Computed values

At the r²SCAN level, K31Ga11Te12 (P3) shows a shear modulus of 6 GPa and a Young's modulus of 15 GPa.
At the r²SCAN+rVV10 level, K5(CN2)2(NH2) (Pccn) shows a shear modulus of 11 GPa and a Young's modulus of 30 GPa.
According to r²SCAN, Tl3Ga5O12 (Ia-3d) has a shear modulus of 66 GPa and a Young's modulus of 173 GPa.
According to r²SCAN, Zr4GeTa2O14 (C2/c) has a shear modulus of 75 GPa and a Young's modulus of 195 GPa.
According to r²SCAN, spinel Li2MgTi3O8 has a shear modulus of 75 GPa and a Young's modulus of 188 GPa.
According to r²SCAN, Zr2Bi2N (P-3m1) has a shear modulus of 21 GPa and a Young's modulus of 54 GPa.
According to r²SCAN+rVV10, Ba6Bi3O (Cmc2_1) has a shear modulus of 7 GPa and a Young's modulus of 19 GPa.
At the r²SCAN+U level, Ba4Mn3Th(PO4)8 (C2/m) shows a shear modulus of 36 GPa and a Young's modulus of 91 GPa.